Computed values

Crystal, Symmetry, System, Functional, κ_lat [W/m·K], kL (no isotope scattering) [W/m·K], Phonon thermal conductivity κph in grains of size 100 nm [W/m·K], Lattice thermal diffusivity αL [mm²/s], Isochoric volumetric heat capacity [MJ/(m³ K)], Heat-capacity-weighted anharmonic linewidth-to-frequency ratio in percent
Bi2Ca4O9, P-3c1, 600 K, DFT (r2SCAN), 2.9, 2.9, 2.2, 1.1, 2.71, 4.1